rVV10 run on SeTe2 [P63mc], +3% uniaxial strain along [1-100], other dimensions held finished: theoretical band gap = 0.16 eV
DFT (PBEsol) run on CdHg3Te4 [P-4m2] finished: minimum optical phonon frequency ω_min at the Γ point (imaginary modes negative) = 19.82 1/cm
rSCAN run on Mo2NbTa [F-43m] finished: density of states within about 0.2 eV of the Fermi energy = 0.699 states/eV per atom, ⟨vF⟩ = 6.774 10⁵ m/s, structural energy difference relative to the P4/mmm form = 80.16 meV/atom
HSE06 hybrid DFT run on MoSi5Sn6 [P3m1] finished: theoretical band gap = 0.00 eV
DFT-LDA run on HfN2STi [I4mm], -1% biaxial strain in the (001) plane finished: minimum optical phonon frequency ω_min at the Γ point (imaginary modes negative) = 54.17 1/cm
DFT (PBEsol) run on Au2BaMg2 [I4/mmm] finished: bulk modulus K = 52 GPa
r2SCAN meta-GGA run on SrCu2GeP [I4mm] finished: ρ0 × λ (∥ c) = 22.39 10⁻¹⁶ Ω m²
r2SCAN meta-GGA run on SrYZn2Si2 [P-3m1] finished: ρ0 × λ (∥ c) = 142.3 10⁻¹⁶ Ω m²